Calculated properties

NiCu7 (Cmmm) was studied in GFN1-xTB (tight binding), where its B0 equals 75 GPa.

NaLaZr2O6 (Fm-3m) was studied in PBE0@PBE, where its calculated smallest direct gap equals 5.421 eV.

Sr2HfFeO6 (Fm-3m) (-1.6% biaxial strain in the (001) plane) was studied in r2SCAN meta-GGA, where its atomic volume equals 11.8 Å3/atom.

Within HSE06@PBE, Zr2SiGe3N8 (Cm) is found to have a calculated smallest direct gap of 2.144 eV.

LiV2Bi3O8 (Cm) was studied in PBE+U, where its lattice parameter a equals 11.41 angstrom, its lattice constant b equals 6.640 angstrom, its cell length c equals 6.798 angstrom and its lattice angle β of the conventional cell equals 123.7 deg.

A sheet of Al2SeS was studied in PET-MAD-S 1.6 (machine-learned potential) (remark: without LO-TO splitting), where its ω_max(Γ) equals 456 1/cm.

Within GGA-PBE, CaZnAsI (R3m) is found to have a hole conductivity effective mass (directional harmonic mean) of 0.192 mₑ, a G_Hill of 9.25 GPa and a VRH-averaged elastic modulus E of 24.08 GPa.

Within optB86b-vdW, NiAs-type MoN (P63/mmc) (at 10 GPa) is found to have a calculated energy gap of 0.00 eV. Measurements on MoN (hexagonal, ordered, P63mc) at ambient pressure find a band gap of 0 eV (a metal, no gap).

A 2D sheet of WTe2 (biaxial in-plane strain ε = +2%) was studied in GGA-PBEsol, where its mean nearest-neighbor separation equals 2.725 angstrom, its thickness excluding van der Waals radii equals 3.571 angstrom, its minimum distance from Te to its nearest neighbors equals 2.725 angstrom and its maximum first-shell bond length around tellurium equals 2.725 angstrom.

Within DFT-LDA, Tl2ClI (Amm2) is found to have an atomic volume of 32.1 Å3/atom.

Sr4SiIBr3 (P-43m) was studied in DFT-LDA, where its D_calc equals 3.446 g/cm^3, its mean nearest-neighbor separation equals 3.040 angstrom, its lattice parameter a equals 7.108 angstrom and its Sr-site bond length averaged over the 5 nearest neighbours equals 3.102 angstrom.

Within GW (G₀W₀@PBE), hexagonal GaN (+2.4% isotropic strain within the (11-20) plane) is found to have a calculated energy gap of 2.40 eV. Experiment gives unstrained GaN (2H, P63mc) a band gap of 3.4 eV.

Within HSE06@PBE, orthorhombic ZnGeN2 is found to have a calculated energy gap of 3.00 eV. Experiment gives it a band gap of 3.3 eV (orthorhombic, direct).

Within GGA-PBE, C15 ZrMn2 (Fd-3m) (spins ferromagnetic) is found to have a DOS within ~0.2 eV of EF of 1.082 states/eV per atom, a spin polarization ratio near the Fermi energy of 42.94 % and a largest atomic spin magnetic moment of 0.922 μB.

LiAgMn2O4 (P2/m) was studied in GGA-PBE, where its D_calc equals 5.365 g/cm^3, its mean nearest-neighbor separation equals 2.005 angstrom, its lattice parameter a equals 5.560 angstrom, its lattice constant b equals 2.857 angstrom, its cell length c equals 6.148 angstrom and its lattice angle β of the conventional cell equals 113.8 deg.

TiCrC2 (R-3m) (under uniaxial strain of +3% in the [11-20] direction) was studied in MACE-MPA-0 (machine-learned potential), where its atomic volume equals 9.0 Å3/atom.